alpha-quartz silicon dioxide [P3221], Se_{O} defect, energetically preferred configuration in each charge state / hybrid DFT (HSE06) (remark: the supercell may bias an open shell's anisotropy; not checked against measurements) / change in formation energy per unit tensile biaxial strain in the (001) plane for charge state +1 with the Fermi level at the valence band maximum: -72 meV/% / strain derivative of the defect formation energy for uniaxial stress along [100] (tensile strain positive), charge state +1, EF at the VBM, minimum over defect orientations: -67 meV/% / upper limit over orientations of the formation energy vs. tensile strain slope, uniaxial stress along [100], charge +1, Fermi energy at the valence band edge: -17 meV/%
alpha-Al2O3 [R-3c], Ca on Al's site, in its lowest form at each charge / DFT (r2SCAN) (remark: the supercell may bias an open shell's anisotropy; not checked against measurements) / rate of change of formation energy with (001) in-plane biaxial tensile strain at charge 0: -357 meV/% / strain derivative of the defect formation energy for uniaxial stress along [100] (tensile strain positive), charge state 0, minimum over defect orientations: -148 meV/% / strain derivative of the defect formation energy for uniaxial stress along [100] (tensile strain positive), charge state 0, maximum over defect orientations: -112 meV/%
InGaZnO4 [P2/m], Si on Ga's site next to interstitial O, with its cations ordered, in its lowest form at each charge / HSEsol (remark: the pair may not be bound; the supercell may bias an open shell's anisotropy; not checked against measurements) / change in formation energy per unit tensile biaxial strain in the (001) plane for charge state +2 with the Fermi level at the valence band maximum: 173 meV/% / slope of defect formation energy vs. tensile strain, uniaxial stress along [100], charge +2, Fermi level at the valence band edge: 11 meV/%
monoclinic hafnium dioxide, Se_{O} defect, energetically preferred configuration in each charge state / hybrid DFT (HSE06) (remark: the supercell may bias an open shell's anisotropy; not checked against measurements) / change in formation energy per unit tensile biaxial strain in the (001) plane for charge state -1 with the Fermi level at the valence band maximum: -382 meV/% / slope of defect formation energy vs. tensile strain, uniaxial stress along [100], charge -1, Fermi level at the valence band edge: -87 meV/%
MgO [Fm-3m], N on O's site next to a vacancy of Mg, in its lowest form at each charge / hybrid DFT (HSE06) (remark: the supercell may bias an open shell's anisotropy; not checked against measurements) / (dE_f/dε_∥)_min over orientations, (001) biaxial strain, tension positive, q = -1, EF = E_VBM: -111 meV/% / max. slope of formation energy vs. (001) biaxial tensile strain across orientational variants of the defect, q = -1, EF = VBM: -53 meV/% / strain derivative of the defect formation energy for uniaxial stress along [110] (tensile strain positive), charge state -1, EF at the VBM, minimum over defect orientations: -90 meV/% / upper limit over orientations of the formation energy vs. tensile strain slope, uniaxial stress along [110], charge -1, Fermi energy at the valence band edge: -16 meV/%